First-principles data

a single Zn adatom on Si(111), with one CH3 on each top Si atom was studied in r2SCAN+rVV10, where its d_min(adatom–H) at the saddle point of the lowest-energy hopping path equals 3.03 Å, its height h at the TS of the most favorable hop, above the top atom of the clean surface equals 2.88 Å, its Bader charge in the transition state (TS) of the easiest hop equals 0.02 e and its abs(μ_spin) on the adatom (Hirshfeld, easiest-hop saddle) equals 0.00 μB.
a single Cu adatom on Ru(0001), with a full layer of H in fcc hollows was studied in r2SCAN+rVV10, where its d_min(adatom–H) at the saddle point of the lowest-energy hopping path equals 1.63 Å, its height h at the TS of the most favorable hop, above the top atom of the clean surface equals 1.00 Å, its Bader charge in the transition state (TS) of the easiest hop equals 0.32 e and its abs(μ_spin) on the adatom (Hirshfeld, easiest-hop saddle) equals 0.00 μB.